First-principles data

Calculations on monoclinic AgZnGaS3 [Cm, no. 8] with r2SCAN shifted to the HSE06 gap yield a calculated excess of the optical onset over the energy gap of 0.27 eV, an absorption threshold for vertical transitions at α = 10 μm⁻¹ of 3.74 eV, a direct contribution to the absorption coefficient at 589 nm of 0.76 per μm and a η_max of an ideal 0.5 μm thick solar cell (direct transitions only) of 16.6 %. With r2SCAN shifted to the HSE06 gap, we obtain for triclinic Ag2CuPO4 [P1, no. 1] a calculated excess of the optical onset over the energy gap of 0.59 eV, an absorption threshold for vertical transitions at α = 10 μm⁻¹ of 2.84 eV, a direct contribution to the absorption coefficient at 589 nm of 0.00 per μm and a η_max of an ideal 0.5 μm thick solar cell (direct transitions only) of 12.2 %. Calculations on rhombohedral Bi2MgSe4 [R-3m, no. 166] with r2SCAN+rVV10 shifted to the HSE06 gap yield a calculated excess of the optical onset over the energy gap of 0.58 eV, an absorption threshold for vertical transitions at α = 10 μm⁻¹ of 2.35 eV, a direct contribution to the absorption coefficient at 589 nm of 6.4 per μm and a η_max of an ideal 0.5 μm thick solar cell (direct transitions only) of 21.3 %. With r2SCAN+rVV10 shifted to the HSE06 gap, we obtain for orthorhombic GaGeCl [Cmcm, no. 63] a calculated excess of the optical onset over the energy gap of 0.01 eV, an absorption threshold for vertical transitions at α = 10 μm⁻¹ of 2.28 eV and a η_max of an ideal 0.5 μm thick solar cell (direct transitions only) of 31.1 %.